Task: estimate the scalar-relativistic CCSD(T) result for the Kr + W system (two neutral atoms in free space) (lowest-lying state found, measured from the free-atom dissociation limit) (remark: not checked against measurements; lacks spin-orbit coupling, which matters here).
Answer: interaction energy ΔE_int at 3 Å 0.111 eV and interaction energy ΔE_int at 3.25 Å 0.027 eV

Q: What does r2SCAN give for a single oxygen vacancy with 2 extra F near the amorphous SiO₂/amorphous InGaZnO₄ heterointerface (model 2) (3.2 Å into the a-InGaZnO₄ from interface 1) (remark: one site in one model; a nearby site is lower; a lower state of another sort isn't counted; a lower structure may be missing; includes a wider rearrangement of the stack; not checked against measurements)?
A: The passivation energy with respect to molecular F₂ for EF at midgap of amorphous InGaZnO₄ (exothermic < 0) is -7.20 eV and the ΔE_rxn for passivation from 2 HF releasing H₂ (exothermic negative), at mid-gap EF of amorphous InGaZnO₄ is -1.57 eV.

Task: estimate the LAK on r2SCAN geometries result for an O atom (bonded to 2 In and 2 Zn; 2.99 Å from the defect) at interstitial H (charge -1; as a hydroxyl; nearest metals In at 2.6 Å, Zn at 2.7 Å, In at 2.7 Å, In at 2.7 Å and Zn at 2.8 Å) in amorphous In-Zn mixed oxide with a molar In-to-Zn ratio of 2:1 (remark: such values missed their lab check; a learned potential made the glass; it may ionize in a larger cell; metals trap two of the electrons, and in HSE06 such forms are almost never as stable as charge +1).
Answer: ¹⁷O C_Q -1.80 MHz

Q: What does LAK + Landauer transport give for the bcc W Σ3[11̄0](221̄)/(001) ATGB (remark: the same calculation in r2SCAN missed its lab check)?
A: The specific resistance (resistance × area) is 1.96 fΩ m², the mean electron reflectivity seen from the (221̄) grain is 58.1 %, the mean electron reflectivity seen from the (001) grain is 61.1 % and the Landauer conductance per unit area is 0.3034 ×10¹⁵ S/m².

Q: What does RPBE//r2SCAN+rVV10 give for the reaction Br(g) → Br(surface) on bromine-modified NiSi(010) (initially bare, 3.5 adsorbed Br/nm², Pnma indexing with b as the smallest lattice constant) (surface unit cell of 1.13 nm²) (remark: not checked against measurements; a rebuilt layer, which a real surface needn't reach; the starting surface has a lower form)?
A: The mean energy change of the reaction on going from zero to this coverage is -2.64 eV.

Q: What does PBE0-D3(BJ)/SMD//B3LYP-D4 with no outer waters and a literature proton hydration energy give for the aqueous equilibrium C7H4NO4⁻ ⇌ C7H3NO4²⁻ + H⁺ (ligand, in any protonation state: dipicolinate) (remark: the same calculation in ωB97M-V/SMD missed its lab check; the method's mean absolute error on like measurements is 3.8 log units)?
A: The pKa (25 °C) is 12.0.

Q: What does r2SCAN-D4//PBE0-D3(BJ) give for the gas-phase reaction Si3H8 → SiH3SiSiH3 + H2 (remark: the same calculation in ωB97M-V missed its lab check on main-group barriers; the saddle lies below the separated products)?
A: The Eyring activation enthalpy at 298 K (single step) is 188.5 kJ mol⁻¹.

Task: estimate the r2SCAN on rescaled PBEsol geometries result for a freestanding 0.8-nm-thick (110)-oriented thin film of CoAl [Pm3̄m] (thickness of 4 atomic planes).
Answer: density of states at the Fermi level 0.654 states/(eV atom)